{"formula": "amorphous SiO2 with 1.4 free OH per nm²", "case": "etch step (*O)2SiF2 + HF(g) + HF(g) → (*O)SiF3 + *OH + HF(g) (HF breaking the Si-O back bond, with a second HF as the proton's relay; once the site has reacted with 1 HF), at the Si that starts bonded to F at 1.58, F at 1.58, O at 1.59 and O at 1.61 Å, whose 1.59 Å bond breaks, 1.45 nm² cell", "xc": "r2SCAN+rVV10", "remark": "one patch of a glass that a learned potential made; one site of one small amorphous model; other bonds change too; the product has a lower form; the surface is metastable, as it has a lower form", "calculated gap of the thin slab with its surface states (after the step, with any gaseous product gone) [eV]": 5.65}
{"formula": "hydrogen-passivated Si(100)-2×1 surface with one H bonded to each dimer Si atom", "case": "reaction Si-H* + Ta(NtBu)(NEt2)3 → Si-Ta(NtBu)(NEt2)2* + HNEt2 (ligand exchange on a hydrogen-ended surface), 1.18 nm² cell", "xc": "HSE06-D3(BJ)//r2SCAN+rVV10", "remark": "crowded by its periodic images; its k-points omit Γ, so the gap may be too wide", "calculated gap of the thin slab with its surface states (at the transition state) [eV]": 2.05}
{"formula": "Ge(111), with one H on each top Ge atom", "case": "etch step (*Ge)3GeCl + Cl2(g) → (*Ge)2GeCl2 + *GeCl (Cl2 breaking the Ge-Ge back bond), 1.25 nm² cell", "xc": "HSE06-D3(BJ)//r2SCAN+rVV10", "remark": "its k-points omit Γ, so the gap may be too wide", "calculated gap of the thin slab with its surface states (before the step) [eV]": 1.82, "highest occupied level of the slab (before the step, relative to vacuum) [eV]": -5.17, "lowest unoccupied level of the slab (before the step, relative to vacuum) [eV]": -3.35}
{"formula": "(0001) face of beta-Si3N4 bearing 6.0 fluorine atoms and 6.0 NH groups per square nanometer", "case": "etch step (*N)2SiF2 + H2O(g) → (*N)SiF2(OH) + *NH (H2O breaking the Si-N back bond; once the site has reacted with 1 HF; the site also has a dative bond to *NH2), 1.50 nm² cell", "xc": "r2SCAN+rVV10", "remark": "one edge is a state of the slab's back; other bonds change too", "calculated gap of the thin slab with its surface states (with the products adsorbed) [eV]": 4.63}